Crystal	Symmetry	Case	Theory	Result
LuAgP2	P4/nmm	-	optB86b-vdW	calculated band-gap energy 0.00 eV
InSb3S2Te4	Pm	-1% biaxial strain in the (001) plane	rev-vdW-DF2	V/N 29.6 Å3/atom
C4H4I2ZnN2	Imma	at 6 GPa	rVV10	cell parameter a 7.088 Å; length of lattice vector b 7.463 Å; cell parameter along the c axis 12.33 Å; density 4.067 g/cc; mean nearest-neighbor separation 1.465 Å; smallest first-neighbour distance of carbon 1.082 Å
Ga4BSbAs4	Imm2	-	PET-OMAD-S (machine-learned potential)	ΔH_f -0.11 eV atom⁻¹
C9H8ClNO3	P-1	at 6 GPa	HSE06+D3	distance from N to its farthest first-shell neighbor 1.370 Å; ΔV/V_0 -21.59 %
Y2S2Te	Immm	-	PET-OMat-S (machine-learned potential)	V/N 30.4 Å3/atom
PtAu2Ag4	Cmmm	-	MS1	V/N 16.8 Å3/atom
ordered GaSe0.5S0.5	P2/m	-0.5% uniaxial strain along [010]	PBE0	calculated min. direct gap 3.168 eV